crystal  symmetry  system  method  remark  result
IrV2Ti2  I4/mmm  -  PBEsol  -  density of states within about 0.2 eV of the Fermi level 0.988 states/eV per atom; shear modulus (Hill average) 77.85 GPa; Young's modulus (Hill average) 206.3 GPa; elastic constant C11 309.1 GPa; elastic constant C12 122.0 GPa; elastic constant C13 149.6 GPa
AgBaSi2P3  P21/m  -  PBEsol  -  calculated smallest direct gap 1.445 eV
Ag2BaGeSSe3  P1  +2% uniaxial strain along [100], other dimensions held  PET-OMat-S (machine-learned potential)  -  energy relative to the unstrained cell 1.740 meV/atom; uniaxial stress, positive in tension 0.978 GPa
SrMgSe2  R-3m  +1% biaxial strain in the (0001) plane  vdW-DF3-opt1  -  energy relative to the unstrained cell 1.431 meV/atom; mean in-plane stress, positive in tension 0.962 GPa
HfNbN2  P-3m1  2 + 2 superlattice  PBEsol  -  elastic Debye temperature 580.8 K
V3C2N  Immm  +1% biaxial strain in the (001) plane  MACE-MPA-0 (machine-learned potential)  -  lowest optical phonon at the zone centre (negative if imaginary) 108.2 cm⁻¹
Ag2RbFrTe2  P-3m1  -  PBEsol  without LO-TO splitting  highest zone-center phonon 140 cm⁻¹
Cs2GeF2Cl4  I4/mmm  +2% biaxial strain in the (001) plane  HSE06  -  calculated smallest direct gap 4.687 eV
Nb2Mo2Se5Te3  P3m1  -  r2SCAN+rVV10  -  density 6.840 g/cm³; mean distance to the nearest neighbour 2.619 Å; lattice constant a 3.469 Å; lattice constant c 26.91 Å; mean distance from the Nb site to its 6 nearest neighbours 2.686 Å
Cs3NaS  Pm-3m  -  mBJ  -  electron effective mass 0.36 electron masses
La2PtAuZn4  Amm2  -  SevenNet-l3i5 (machine-learned potential)  -  shear modulus (Hill average) 17.94 GPa; Young's modulus (Hill average) 49.86 GPa; Poisson's ratio (Hill average) 0.390; longitudinal speed of sound in a polycrystal 3.251 km/s; transverse speed of sound in a polycrystal 1.381 km/s; elastic Debye temperature 169.7 K
CdBeSi2As4  I-4  -2.25% uniaxial strain along [001]  PET-OMAD-S (machine-learned potential)  without LO-TO splitting  highest zone-center phonon 488 cm⁻¹
Au2Sr2SSeF2  P4mm  -  PBEsol  -  volume 18.6 Å³ per atom
BiCdSr2Sb  Cmc21  -  PET-OMat-S (machine-learned potential)  -  volume 35.3 Å³ per atom
ReTiSSe3  P3m1  -  rVV10  -  formation energy -0.58 eV per atom
Ga5InP3As3  P3m1  -  HLE16  -  hole mass (harmonic mean over directions) 0.303 m_e